Crystal & Symmetry & Method & Result \\
\hline
ZrTa2Mo & Immm & DFT-r2SCAN & spectral extent of optical hyperbolicity 0.00 eV; mean imaginary part of the interband dielectric function from 800 to 2500 nm 35 \\
Al2AuPd2 & No. 127 & DFT-r2SCAN & R(450 nm) 53 %; R(550 nm) 50 %; R(633 nm) 43 %; R(650 nm) 42 % \\